Calculated properties

Compound  Space group  Functional  Formation enthalpy [eV/atom]
TiTaNb2Mo  P21/m  DFT-r2SCAN  -0.06
CoRuSe2  P-4m2  r2SCAN+rVV10  -0.19
Sc5Fe2Te2  Cmcm  DFT-r2SCAN  -0.61
trigonal Zr10Al6O  P-31m  DFT-r2SCAN  -0.73